First-principles data

compound	space group	system	method	remark	E$_{vac}$ − E$_F$ [eV]
NbSeTe	#164	two-dimensional (2D) nanosheet, 3 layers	r²SCAN	doubtful	5.47